Simulation summary

Calculations on the Sr_Hf–S_O pair in m-hafnium(IV) oxide (charge -1, spin 1/2, on the O site with 3 Hf at a mean 2.08 Å, about C1 symmetry, nucleus: S with 2 O at 2.33 to 2.56 Å, 3 Hf at 2.44 to 2.73 Å and 1 Sr at 2.92 Å, part of the defect and with the most spin) with PBEsol on HSE06 geometries (remark: this charge is never the stable one; the isotropic part lacks core polarization) yield an isotropic ³³S hyperfine coupling a of 28.4 MHz and an axial ³³S hyperfine coupling b (A∥ = a + 2b) of 55.3 MHz.

With HSE06 hybrid DFT, we obtain for the V_Ga–S_O pair in monoclinic gallium sesquioxide (charge 0, spin 1/2, on the Ga site with 4 O at a mean 1.84 Å and the O site with 3 Ga at a mean 1.87 Å, about C1 symmetry, nucleus: S with 1 O at 1.60 Å and 1 Ga at 2.30 Å, part of the defect and with the most spin) (remark: a lower, rearranged state exists; the isotropic part lacks core polarization) an isotropic ³³S hyperfine coupling a of 120 MHz and an axial ³³S hyperfine coupling b (A∥ = a + 2b) of 62.5 MHz.